Simulation summary

Task: estimate the DFT-r2SCAN result for the (100) surface of Y5SiSe4 in I4/m (4.5 Å film).
Answer: ⟨dNN⟩ 2.762 Å, extent of the slab's atomic coordinates along the surface normal 4.145 Å and shortest nearest-neighbor distance 2.699 Å

Q: What does DFT-PBEsol give for a (110) surface slab of calcium gallium silicide Ca₃Ga₄Si₂ (about 8 Å thick (on the ordered crystal's own axes), with Li for the outermost Ca)?
A: The vacuum work function is 4.0 eV.

Task: estimate the r²SCAN+D3(BJ) result for the (10-10) surface of Hf2AlC MAX phase in P63/mmc (8.4 Å film).
Answer: density of states within about 0.2 eV of the Fermi energy 0.486 states/eV per atom

Task: estimate the DFT-PBEsol result for the (112̄0) Ge₆SiC surface in #160 (9.5 Å film).
Answer: specific surface energy 0.8 J m-2